Calculated properties

r2SCAN with HSE06 band edges gives a Cl substitutional on O in strontianite (strontium carbonate) (Pnma, #62) (Wyckoff 4c, x = 0.1, y = 0.25, z = 0.59, in the chemical potential limit that most favors the defect) a formation energy with Fermi level at valence band top (charge +1) of -0.27 eV, a formation energy with Fermi level at valence band top (charge 0) of 2.99 eV and a formation energy with Fermi level at valence band top (charge -1) of 6.48 eV.